Computed values

crystal & space group & system & functional & result & experimental value \\
\hline
SrGa2O4 & Pnma & - & HSE06 & calculated VBM–CBM gap 4.68 eV & SrGa2O4 (phase not stated): optical gap = 4.7 eV (optical absorption) \\
Ba$_{3}$Cu$_{2}$Sc$_{2}$O$_{5}$Te$_{2}$ & I4/mmm & (105)-oriented surface & r2SCAN & surface energy 0.71 J m-2 & - \\
SrPbS$_{4}$ & P4/nbm & - & rev-vdW-DF2 & magnetization M 0.00 μ_B/atom & - \\
KNb$_{2}$O$_{5}$ & Pnma & - & r2SCAN & magnetization M 0.00 μ_B/atom & - \\
Ga12Sn5SiO30 & Amm2 & (031) surface & r2SCAN & surface energy 1.09 J m-2 & - \\
TlBi$_{15}$O$_{8}$F$_{32}$ & P1 & - & r2SCAN+rVV10 & incompressibility 68 GPa & - \\
NdRuO3 & Pnma & - & r2SCAN & E$_{form}$ -2.36 eV per atom & - \\
Cs$_{8}$PbSn$_{3}$Te$_{12}$ & P1 & - & HSE06+D3 & atomic volume 43.5 Å³ per atom & - \\
Ti9Pt7N2 & Pm-3m & - & r2SCAN & density 11.72 g/cm³; ΔE vs. competing phases 108 meV atom⁻¹; cohesive energy (E$_{coh}$) 6.19 eV per atom; DOS at the Fermi level 0.61 per eV per atom & - \\
ZrSi$_{3}$S$_{8}$ & P2$_{1}$ & - & HSE06 & calculated VBM–CBM gap 2.18 eV & - \\
Ag4Au4As & I4/mmm & - & r2SCAN & E$_{form}$ 0.02 eV per atom & - \\
Lu$_{2}$Ti$_{3}$O$_{7}$S$_{2}$ & Cmc2$_{1}$ & - & HSE06 & calculated direct band gap 1.93 eV; calculated band gap with SOC 1.84 eV; density 5.51 g/cm³; ΔE vs. competing phases 44 meV atom⁻¹ & - \\
Ag$_{2}$BiO$_{4}$ & C2/c & - & r2SCAN & density 8.71 g/cm³; ΔE vs. competing phases 3 meV atom⁻¹; cohesive energy (E$_{coh}$) 3.33 eV per atom & - \\
PbHf2O6 & Pbcn & - & r2SCAN & electron self-trapping energy 0.51 eV; electron polaron level below the CBM 1.47 eV; electron self-trapping energy at a metal or metalloid site 0.51 eV & - \\
AlZr$_{3}$Ti$_{5}$WO$_{20}$ & P$\bar{1}$ & - & r2SCAN & optical dielectric constant calculated with r2SCAN 5.86 & - \\
Pd$_{4}$Sn & I4/m & - & r2SCAN & shear modulus μ 39 GPa; Young's modulus of elasticity 109 GPa & - \\
WRe$_{3}$C$_{2}$ & P$\bar{6}$m2 & - & r2SCAN & atomic volume 11.7 Å³ per atom & - \\
YCr4C4 & I4/m & - & a learned potential, on a structure that the potential relaxed and DFT didn't & MLIP-relaxed volume (no DFT relaxation) 10.69 Å³ per atom; E$_{f}$ (MLIP energy and geometry, not DFT-relaxed) -0.187 eV per atom; MLIP energy above competing phases (MLIP-relaxed structure, no DFT relaxation) 7 meV atom⁻¹ & - \\
ScHf & P$\bar{6}$m2 & (11$\bar{2}$0)-oriented surface & r2SCAN & vacuum work function 3.19 eV & - \\
ZnSb$_{2}$O$_{4}$ & P4$_{2}$/mbc & - & HSE06 & calculated direct band gap 3.66 eV & - \\
ordered In$_{0.5}$Ga$_{0.5}$F$_{2}$ & Cc & - & r2SCAN & E$_{form}$ -2.56 eV per atom & - \\
LaZn$_{3}$As$_{3}$ & C2/m & (001)-oriented surface & PBEsol & surface energy 0.23 J m-2 & - \\
Ag$_{13}$Te & P$\bar{1}$ & - & r2SCAN+rVV10 & E$_{form}$ 0.00 eV per atom & - \\
double half-Heusler Ti2FeNiSb2 & I-42d & - & r2SCAN & incompressibility 148 GPa & - \\
ZnGa2P2S & Pmn21 & - & derived from a search for surface states (r2SCAN) & bulk bandgap retention at the surface with a semilocal functional 97 % & - \\
CaNd$_{2}$Pt$_{2}$ & R$\bar{3}$ & - & r2SCAN & incompressibility 63 GPa & - \\
Mg5Sc2O8 & Immm & - & HSE06 & calculated direct band gap 5.85 eV & - \\
Ni$_{3}$InGeS$_{2}$ & R$\bar{3}$m & - & r2SCAN & incompressibility 89 GPa & - \\
Hf$_{2}$TiW$_{3}$ & P6$_{3}$/mmc & - & r2SCAN & E$_{form}$ -0.08 eV per atom & - \\
Li$_{2}$BeO$_{2}$ & Pna2$_{1}$ & - & r2SCAN & density 2.45 g/cm³; ΔE vs. competing phases 73 meV atom⁻¹; cohesive energy (E$_{coh}$) 4.84 eV per atom & - \\
YbAgInGa & Pnma & no spin & r2SCAN & atomic volume 21.4 Å³ per atom & - \\
Be$_{13}$C$_{5}$N$_{2}$ & I$\bar{4}$m2 & - & HSE06 & calculated VBM–CBM gap 2.25 eV & - \\